Simulation summary

hexagonal Pd<sub>2</sub>Si (space group P-62m, #189), antimony diffusing by the vacancy mechanism, Pd sublattice, paired with V_Pd, rich limits at the elemental references or the onset of spontaneous vacancy formation, other compounds not considered
functional: optB86b-vdW on r2SCAN geometries
remark: the same calculation in r2SCAN missed its lab check; the whole cell distorts, so it may depend on the cell's size; an upper bound; diffusion in real samples may be far faster
activation energy of diffusion with equilibrium vacancies, Pd-rich: 2.43 eV
activation energy of diffusion with equilibrium vacancies, Si-rich: 1.42 eV

RuAl (space group Pm-3m), Rh migration by the vacancy mechanism, on Al's site, paired with a vacancy of Al, rich limits set by the pure elements or spontaneous vacancies, ignoring other compounds
functional: optB86b-vdW on r2SCAN geometries
remark: the same calculation in r2SCAN missed its lab check; a lower, disordered structure isn't counted; an upper bound; the vacancy wasn't relaxed in its final electronic state; diffusion in real samples may be far faster
activation energy of diffusion with equilibrium vacancies, Ru-rich: 5.30 eV
activation energy of diffusion with equilibrium vacancies, Al-rich: 6.55 eV

hexagonal MoC (space group P-6m2, #187), silicon diffusing by the vacancy mechanism, C sublattice, paired with V_C, rich limits at the elemental references or the onset of spontaneous vacancy formation, other compounds not considered
functional: PBEsol on r2SCAN geometries
remark: the same calculation in r2SCAN missed its lab check; diffusion in real samples may be far faster
activation energy of diffusion with equilibrium vacancies, Mo-rich: 3.87 eV
activation energy of diffusion with equilibrium vacancies, C-rich: 4.32 eV

trigonal Ni<sub>2</sub>Al<sub>3</sub> (space group P-3m1, #164), platinum diffusing by the vacancy mechanism, Al sublattice, paired with V_Al, rich limits at the elemental references or the onset of spontaneous vacancy formation, other compounds not considered
functional: PBEsol on r2SCAN geometries
remark: the same calculation in r2SCAN missed its lab check; an upper bound; diffusion in real samples may be far faster
activation energy of diffusion with equilibrium vacancies, Ni-rich: 3.02 eV
activation energy of diffusion with equilibrium vacancies, Al-rich: 4.05 eV

cubic RuSi (space group Pm-3m, #221), germanium diffusing by the vacancy mechanism, Ru sublattice, paired with V_Ru, rich limits at the elemental references or the onset of spontaneous vacancy formation, other compounds not considered
functional: PBEsol on r2SCAN geometries
remark: the same calculation in r2SCAN missed its lab check; may not be converged with the cell's size; an upper bound; diffusion in real samples may be far faster
activation energy of diffusion with equilibrium vacancies, Ru-rich: 4.41 eV
activation energy of diffusion with equilibrium vacancies, Si-rich: 3.49 eV

cubic Ni<sub>3</sub>Si (space group Pm-3m, #221), rhodium diffusing by the vacancy mechanism, Ni sublattice, paired with V_Ni, rich limits at the elemental references or the onset of spontaneous vacancy formation, other compounds not considered
functional: r²SCAN
remark: this method missed its lab check; an upper bound; diffusion in real samples may be far faster
activation energy of diffusion with equilibrium vacancies, Ni-rich: 2.63 eV
activation energy of diffusion with equilibrium vacancies, Si-rich: 2.05 eV

hexagonal Hf (space group P6<sub>3</sub>/mmc, #194), osmium diffusing by the vacancy mechanism, replacing hafnium, with a hafnium-site vacancy as its partner
functional: RPBE on r2SCAN geometries
remark: the same calculation in r2SCAN missed its lab check on differences between solutes
activation energy of diffusion with equilibrium vacancies: 3.01 eV
E<sub>a</sub> for diffusion at constant c<sub>v</sub>: 0.77 eV

IrSi (space group Pnma), Na migration by the vacancy mechanism, on Si's site, paired with a vacancy of Si, axes b < a < c, rich limits set by the pure elements or spontaneous vacancies, ignoring other compounds
functional: r²SCAN
remark: this method missed its lab check; may not be converged with the cell's size; an upper bound; diffusion in real samples may be far faster
activation energy of diffusion with equilibrium vacancies, Ir-rich: 2.87 eV
activation energy of diffusion with equilibrium vacancies, Si-rich: 4.33 eV